Formula  Symmetry  System  Method  Result
PdPt3Si2  C222, #21  -  HSE06 hybrid DFT  volume 15 Å³ per atom
Zn3CdMg2O6  P3m1, #156  (10-10) in-plane biaxial strain of +0.8%  DD-r2SCANH  calculated VBM–CBM gap 3.9 eV